First-principles data

Ba2MgAg3Bi4 (P-4m2) / r2SCAN+rVV10 / ε″ (interband, 0.5 eV): 17 / ε″ (interband, 0.75 eV): 11 / ε″ (interband, 1 eV): 8.6 / ε″ (interband, 1.25 eV): 6.1 / ε″ (interband, 1.5 eV): 7.5 / ε″ (interband, 2 eV): 17
A-type europium sesquioxide / DFT-r2SCAN / B/G ratio: 2.41 / v<sub>l</sub>: 5.01 km s⁻¹ / transverse sound velocity: 2.59 km s⁻¹ / mean sound speed: 2.89 km s⁻¹ / θ<sub>Debye</sub>: 355 K / minimum lattice contribution to the thermal conductivity: 0.96 W/mK [measured: Eu2O3 (phase not stated): longitudinal speed of sound 5181 m/s (from Debye sound velocity with bulk modulus 147 GPa and density 7.42 g/cm3, nuclear resonant inelastic scattering), transverse speed of sound 2296 m/s, or 2.296 km/s (from Debye sound velocity with bulk modulus 147 GPa and density 7.42 g/cm3, nuclear resonant inelastic scattering)]